We ran r2SCAN+rVV10 on an antiparallel bilayer of GaSe-type GaTe in AbbA AccA stacking (stacking notation starts at the bottom, capitals mark anions) (remark: not checked against measurements) and found that its relative energy with respect to AbbA BaaB stacking is 81.43 meV per unit cell and its interlayer distance between facing atomic planes is 4.327 angstrom. When a bilayer of GaSe-type GaInSe2 (Se-Ga-In-Se from the bottom) on GaSe-type GaInSe2 (Se-In-Ga-Se from the bottom) midway between AbbA BaaB and AbbA CbbC stacking (stacking notation starts at the bottom, capitals mark anions) is calculated with rev-vdW-DF2 (remark: not checked against measurements; sensitive to the choice of valence shells), the relative energy with respect to AbbA BaaB stacking is 13.15 meV per unit cell and the interlayer distance between facing atomic planes is 3.264 angstrom. We ran HSE06-D3(BJ) on r2SCAN+rVV10 geometries on a bilayer of GaSe-type In2SeTe (Se-In-In-Te from the bottom) on GaSe-type In2SeTe (Te-In-In-Se from the bottom) in AbbA CbbC stacking (sites lettered from the bottom, anions in capitals) (remark: not checked against measurements; sensitive to the layer spacing, which this method didn't relax) and found that its relative energy with respect to AbbA BaaB stacking is -18.18 meV per unit cell.